Relaxed structures from a DFT study of vanadium (V, which isn't a vacancy) on Al's site in AlN (P63mc)

They can include metastable forms, forms that only their symmetry keeps from distorting, and reference structures, such as a clean host or a free molecule. Many lattices were held, and may come from another functional. Learned potentials proposed many of the starting structures, and made any amorphous part.

A supercell with the defect (79 Al, 80 N and 1 V atoms, net moment 2 μB), relaxed in HSE06:
160
Lattice="-12.4285 0 0 6.2142 -5.3817 9.9579 -1.5536 13.4542 0" pbc="T T T"
Al -12.431 1.799 0
Al -9.321 1.795 -0.001
Al -6.212 1.798 0
Al -10.875 4.485 0.001
Al -7.766 4.484 0.001
Al -12.431 7.171 0
Al -9.318 7.171 0
Al -6.214 7.175 0.001
Al -3.108 7.176 0.001
Al -7.767 9.865 0
Al -4.661 9.866 0.001
Al -1.555 9.865 -0.001
Al -6.211 12.556 -0.001
Al -3.111 12.557 -0.001
N -10.953 -0.851 1.876
N -7.689 -0.851 1.876
N -4.647 -0.895 1.899
N -1.567 -0.895 1.899
N -9.321 1.793 1.901
N -6.203 1.808 1.9
N -3.108 1.796 1.9
N -0.01 1.808 1.9
N -10.875 4.482 1.901
N -7.764 4.481 1.903
N -4.658 4.49 1.901
N -1.559 4.485 1.9
N -9.313 7.157 1.9
N -6.213 7.174 1.903
N -3.108 7.176 1.902
N -0.008 7.157 1.901
N -10.875 9.773 1.876
N -7.767 9.865 1.903
N -4.661 9.865 1.903
N -1.554 9.865 1.902
V -10.875 11.66 2.431
Al -10.89 0.92 2.493
Al -7.752 0.919 2.493
Al -4.658 0.899 2.488
Al -1.556 0.9 2.488
Al -9.321 3.589 2.489
Al -6.207 3.595 2.492
Al -3.109 3.588 2.49
Al -0.005 3.595 2.49
Al -10.875 6.275 2.489
Al -7.762 6.272 2.493
Al -4.659 6.28 2.492
Al -1.56 6.273 2.492
Al -9.31 8.945 2.492
Al -0.011 8.945 2.492
Al -6.213 8.967 2.492
Al -3.108 8.968 2.492
Al -7.743 11.662 2.493
Al -4.661 11.659 2.492
Al -1.578 11.662 2.493
N -9.322 -1.794 4.439
N -6.21 -1.794 4.392
N -3.107 -1.794 4.392
N -0.004 -1.793 4.392
N -7.765 0.902 4.392
N -4.66 0.897 4.39
N -1.554 0.898 4.39
N 1.551 0.902 4.392
N -9.321 3.588 4.39
N -6.211 3.59 4.394
N -3.109 3.589 4.393
N -0.001 3.59 4.39
N -7.765 6.278 4.394
N -4.66 6.28 4.394
N -1.557 6.279 4.394
N 1.553 6.278 4.39
N -9.319 8.966 4.391
N -6.214 8.968 4.393
N -3.107 8.969 4.393
N -0.002 8.966 4.391
Al -7.764 -0.894 4.983
Al -4.659 -0.896 4.982
Al -1.555 -0.896 4.981
Al 1.55 -0.894 4.984
Al -9.322 1.794 4.98
Al -6.212 1.795 4.98
Al -3.107 1.793 4.978
Al -0.002 1.796 4.981
Al -7.768 4.483 4.979
Al -4.66 4.487 4.985
Al -1.554 4.484 4.979
Al 1.553 4.484 4.979
Al -9.321 7.173 4.98
Al -6.213 7.175 4.984
Al -3.109 7.175 4.984
Al 0 7.173 4.98
Al -7.769 9.866 4.98
Al -4.661 9.867 4.979
Al -1.553 9.867 4.98
Al 1.554 9.861 4.983
N -6.216 -3.587 6.879
N -3.107 -3.586 6.878
N 0.002 -3.587 6.879
N 3.107 -3.594 6.885
N -7.764 -0.895 6.884
N -4.66 -0.897 6.882
N -1.554 -0.897 6.881
N 1.55 -0.894 6.884
N -6.213 1.793 6.879
N -3.107 1.791 6.878
N -0.001 1.794 6.881
N 3.107 1.793 6.881
N -7.769 4.482 6.878
N -4.66 4.487 6.889
N -1.552 4.483 6.878
N 1.554 4.483 6.879
N -9.322 7.174 6.879
N -6.212 7.174 6.888
N -3.109 7.174 6.888
N 0.001 7.174 6.879
Al -6.214 -1.792 7.47
Al -3.107 -1.793 7.47
Al 0 -1.793 7.47
Al 3.107 -1.794 7.461
Al -7.768 0.898 7.47
Al -4.66 0.897 7.47
Al -1.553 0.897 7.469
Al 1.553 0.898 7.47
Al -6.217 3.585 7.466
Al -3.103 3.585 7.465
Al 0.001 3.588 7.469
Al 3.106 3.587 7.469
Al -7.771 6.276 7.465
Al -4.66 6.279 7.483
Al -1.55 6.276 7.465
Al 1.554 6.278 7.468
Al -6.215 8.974 7.465
Al -3.106 8.974 7.465
Al 0 8.968 7.47
Al 3.107 8.968 7.47
N -4.662 -4.475 9.362
N -1.552 -4.475 9.363
N 1.553 -4.485 9.37
N 4.661 -4.485 9.371
N -6.215 -1.79 9.37
N -3.107 -1.792 9.371
N 0.001 -1.791 9.369
N 3.106 -1.794 9.366
N -4.661 0.898 9.37
N -1.551 0.895 9.369
N 1.554 0.899 9.371
N 4.658 0.897 9.369
N -6.221 3.582 9.363
N -3.1 3.582 9.363
N 0.001 3.587 9.371
N 3.106 3.588 9.37
N -7.775 6.275 9.362
N -4.66 6.279 9.404
N -1.546 6.275 9.362
N 1.553 6.277 9.367
Al -4.66 4.46 9.945
Al -6.235 7.188 9.945
Al -3.086 7.188 9.945
Al 3.107 -3.587 9.956
Al 1.555 -0.896 9.957
Al 4.658 -0.897 9.956
